Computed values

Task: estimate the r2SCAN with HSE06 band edges result for silicon-site boron (B_Si) in 2H-SiC (optimal growth conditions for forming the defect).
Answer: formation energy with Fermi level at valence band top (charge 0) 2.73 eV and formation energy with Fermi level at valence band top (charge -1) 2.89 eV

Q: What does r2SCAN+rVV10 give for CsGaCl4 (100) (Pnma) (top layer Cl, then Cs, from the bulk band edges)?
A: The ionization energy is 7.4 eV.